Calculated properties

Q: What does r2SCAN+rVV10 give for TiCl$_{4}$ on TiN(111) with surface NH groups at full coverage in the next nitrogen lattice positions (1.08 intact molecules per nm²) (remark: an idealized termination)?
A: The minimum H-bond length, surface N-H···Cl (H···acceptor distance) is 2.56 Å and the largest adsorption-induced change in Ti-Cl bond length is 0.087 Å.

Q: What does r2SCAN+rVV10 give for N$_{2}$H$_{4}$ at the OH-terminated 4H-SiC(0001) surface, one OH per topmost Si (1.02 intact molecules per nm²) (remark: an idealized termination)?
A: The minimum H-bond length, surface O-H···N (H···acceptor distance) is 1.54 Å, the largest adsorption-induced change in N-H bond length is 0.005 Å and the maximum adsorption-induced N–N bond length change is 0.001 Å.

Q: What does r2SCAN+rVV10 give for HF adsorbed on a free monolayer of MoSe2 (coverage 0.66 per nm², intact)?
A: The shortest hydrogen bond donated by the adsorbate's F-H group, H···Se distance is 2.42 Å and the largest adsorption-induced change in F-H bond length is 0.008 Å.

Q: What does r2SCAN+rVV10 give for adsorbed SiI$_{4}$ on hydroxylated anatase-TiO$_{2}$(001), 4.7 terminal OH/nm² (0.78 intact molecules per nm²) (remark: the real surface's reconstruction is left out)?
A: The minimum H-bond length, surface O-H···I (H···acceptor distance) is 2.61 Å and the largest adsorption-induced change in I-Si bond length is 0.023 Å.

Task: estimate the r2SCAN+rVV10 result for iPrOH adsorbed on β-Si3N4(0001) with 6.0 NH2 and 6.0 NH per nm² (0.67 intact molecules per nm²).
Answer: shortest hydrogen bond donated by the adsorbate's O-H group, H···N distance 1.86 Å and largest adsorption-induced change in O-H bond length 0.026 Å

Q: What does r2SCAN+rVV10 give for H$_{2}$O$_{2}$/monolayer WSe$_{2}$, freestanding (0.66 intact molecules per nm²)?
A: The shortest hydrogen bond donated by the adsorbate's O-H group, H···Se distance is 2.68 Å, the largest adsorption-induced change in O-H bond length is 0.004 Å and the maximum adsorption-induced O–O bond length change is -0.002 Å.

Q: What does r2SCAN+rVV10 give for EtNH2 adsorbed on α-quartz SiO2(0001) with 9.7 geminal silanols per nm² (0.70 intact molecules per nm²)?
A: The minimum H-bond length, surface O-H···N (H···acceptor distance) is 1.49 Å and the largest adsorption-induced change in C-N bond length is 0.011 Å.

Task: estimate the r2SCAN+rVV10 result for SiH3(NMe2) adsorbed on Si0.5Ge0.5(100), with OH on each dimer's Si and H on its Ge, on alternate sides of the row (coverage 0.82 per nm², intact) (remark: one random arrangement of the alloy).
Answer: minimum H-bond length, surface O-H···N (H···acceptor distance) 1.66 Å, largest adsorption-induced change in Si-N bond length 0.046 Å, largest adsorption-induced change in Si-H bond length -0.020 Å and largest adsorption-induced change in C-N bond length 0.015 Å

Q: What does r2SCAN+rVV10 give for aniline adsorbed on Ge(100)-(2×1), with one OH and one H on each dimer, and every OH on the same side of the row (coverage 0.78 per nm², intact)?
A: The minimum H-bond length, surface O-H···N (H···acceptor distance) is 1.79 Å, the largest adsorption-induced change in C-N bond length is 0.018 Å and the largest adsorption-induced change in N-H bond length is 0.012 Å.

Task: estimate the r2SCAN+rVV10 result for SiH$_{2}$Cl$_{2}$ on NH$_{2}$/OH/NH-terminated amorphous Si$_{2}$N$_{2}$O (1.7/3.4/3.4 groups per nm²) (0.85 intact molecules per nm²) (remark: one small patch, and a learned potential made the glass; the surface is metastable, as it has a lower form).
Answer: minimum H-bond length, surface N-H···Cl (H···acceptor distance) 2.49 Å, largest adsorption-induced change in Si-Cl bond length 0.022 Å and largest adsorption-induced change in Si-H bond length -0.009 Å

Task: estimate the r2SCAN+rVV10 result for SiMe3(NHSiMe3) adsorbed on hydroxylated α-Al2O3(0001), with 15.3 bridging OH per nm² (coverage 0.73 per nm², intact).
Answer: shortest hydrogen bond donated by the adsorbate's N-H group, H···O distance 2.27 Å and largest adsorption-induced change in N-H bond length 0.011 Å

Task: estimate the r2SCAN+rVV10 result for atomic Cl adsorbed on GaN(10-10), with one F on each top Ga and one H on each top N (adsorbate surface density 1.01 × 10¹⁸ m⁻²).
Answer: minimum H-bond length, surface N-H···Cl (H···acceptor distance) 2.52 Å

Task: estimate the r2SCAN+rVV10 result for CH$_{3}$F on Si(100)-(2×1) where every dimer carries one OH on one atom and one H on the other, the OH always on the same side of the row (0.85 intact molecules per nm²).
Answer: minimum H-bond length, surface O-H···F (H···acceptor distance) 1.79 Å, largest adsorption-induced change in C-F bond length 0.019 Å and largest adsorption-induced change in C-H bond length -0.004 Å

Task: estimate the r2SCAN+rVV10 result for SiMe3(NHSiMe3) adsorbed on amorphous InGaZnO4 with 6.9 OH per nm² (coverage 0.86 per nm², intact) (remark: one small patch, and a learned potential made the glass; the surface is metastable, as it has a lower form).
Answer: minimum H-bond length, surface O-H···N (H···acceptor distance) 1.76 Å, largest adsorption-induced change in Si-N bond length 0.024 Å and largest adsorption-induced change in N-H bond length 0.020 Å

Task: estimate the r2SCAN+rVV10 result for H2S adsorbed on hydroxylated bixbyite In2O3(111), with 3.4 bridging OH per nm² (coverage 0.56 per nm², intact) (remark: at best metastable, as a reacted form is lower in r2SCAN+rVV10).
Answer: shortest hydrogen bond donated by the adsorbate's S-H group, H···O distance 1.78 Å and largest adsorption-induced change in S-H bond length 0.049 Å

Task: estimate the r2SCAN+rVV10 result for HF adsorbed on a free monolayer of WS2 (coverage 0.72 per nm², intact).
Answer: shortest hydrogen bond donated by the adsorbate's F-H group, H···S distance 2.33 Å and largest adsorption-induced change in F-H bond length 0.008 Å